According to DD-PBE0, interstitial Cl in amorphous Ga-Zn oxide (Ga:Zn = 1:2) (at a site where it rests at charge -1 as a chloride ion, with Cl bonded to Zn at 2.31 Å, Zn at 2.33 Å, Fermi level at the conduction band minimum, against ½Cl2) (remark: a learned potential made the glass; not checked against measurements; one site in one model; includes a lasting rearrangement of the glass) has a formation energy in charge state -1 of -2.67 eV.

At the optB88-vdW//rev-vdW-DF2 level, TiF2 adsorbed on Al-terminated γ-TiAl(110) precovered with 17.5 Al per nm² (1.37 nm² cell) (remark: the same calculation in rev-vdW-DF2 missed its lab check on clean surfaces) shows an E_f [reference phases: Ti(s), HF(g), H2(g)] of -3.65 eV and an E_ads − E_ads(clean surface), positive if weaker of 0.51 eV.

At the HISS level, H_i near the a-La2O3/a-HfO2 interface (within amorphous HfO2, 5.2 Å off interface 1, attached to 1 O in charge state q = +1, to 3 Hf in charge state q = -1, electron chemical potential at the VBM of a-La2O3, H2 molecules as reference) (remark: one site in one model; not checked against measurements) shows a defect formation energy in charge state +1 of -2.69 eV and a defect formation energy in charge state -1 of 4.23 eV.

According to optB88-vdW//rev-vdW-DF2, OC(O)CHCO(ads) on Rh(100) (remark: the same calculation in rev-vdW-DF2 missed its lab check) has a ΔE_form with H2O, CH4 and H2 gases as the energy reference of 3.41 eV.

At the r²SCAN level, an O vacancy near the interface of monoclinic ZrO2(001) on amorphous SiO2 (3.5 Å into the monoclinic ZrO2 from interface 2, at a site bonded to 3 Zr, Fermi level at the VBM of monoclinic ZrO2, against O2 molecules) (remark: one site in one model; the defect moves or rebonds away from this site; not checked against measurements) shows a defect formation energy in charge state +2 of -0.17 eV.

At the HISS level, O_i near the SiO2/Si0.5Ge0.5(001) interface, Si0.5Ge0.5 strained to Si (3.7 Å into the amorphous SiO2 from interface 2, bonded to 1 O + 1 Si at charge 0, bonded to 2 Si at charge -2, Fermi level at the VBM of Si0.5Ge0.5, against O2 molecules) (remark: one site in one model; not converged with the cell's size; its depth differs with its charge; not checked against measurements) shows a defect formation energy in charge state -2 of 1.10 eV.

At the optB88-vdW//rev-vdW-DF2 level, SiH2Cl adsorbed on Si-terminated MnP-type RhSi(011) (axes b < a < c) precovered with 4.4 PF3 per nm² (1.58 nm² cell) (remark: the same calculation in rev-vdW-DF2 missed its lab check on clean surfaces) shows a ΔE_form with SiH4, HCl and H2 gases as the energy reference of -1.29 eV.

According to r²SCAN, N interstitial close to the Si(001)/Si4O5N2 interface (1.5 Å into Si from interface 2, q=+1 bonding 3 Si, q=-1 bonding 2 Si, EF at VBM(Si), N2 molecule reservoir) (remark: one site in one model; includes a wider rearrangement of the stack; the defect moves or rebonds away from this site; not checked against measurements) has a defect formation energy in charge state +1 of -0.46 eV.

At the rev-vdW-DF2 level, CHOH adsorbed on Ir(111) precovered with 7.8 Cl per nm² (1.03 nm² cell) (remark: this method missed its lab check on clean surfaces; the layer rearranges into a higher form than its reference, and a lower one may exist; the search may have missed a lower arrangement of the layer) shows a ΔE_form with CH4, H2O and H2 gases as the energy reference of 1.14 eV and an E_ads − E_ads(clean surface), positive if weaker of 0.21 eV.

According to HSE, interstitial H in amorphous InGaZnO4 (mean over 6 sites with 1 In + 1 Ga around the site, Fermi level at the conduction band minimum, against ½H2) (remark: a learned potential made the glass; not checked against measurements) has a defect formation energy for q = -1, with only the hydride counted at q = -1 of 1.23 eV.

At the optB88-vdW//rev-vdW-DF2 level, cyclo[C(CH3)(SiH)CHCHCHCH] adsorbed on Si-terminated ZrSi2(021) (axes c < a < b) (remark: the same calculation in rev-vdW-DF2 missed its lab check) shows a ΔE_form with CH4, SiH4 and H2 gases as the energy reference of 5.36 eV.

At the optB88-vdW//rev-vdW-DF2 level, H* on Al-terminated Al3Ti(110) with C preadsorbed at a coverage of 10.7 nm⁻² (slab cell with a surface area of 1.4 nm²) (remark: the same calculation in rev-vdW-DF2 missed its lab check on clean surfaces; the surface itself rearranges; the layer rearranges into a lower form than its reference; the layer has a lower arrangement that the search missed; may include a further rebuilding of the surface) shows a formation energy relative to H2(g) of -0.69 eV and an E_ads − E_ads(clean surface), positive if weaker of -0.55 eV.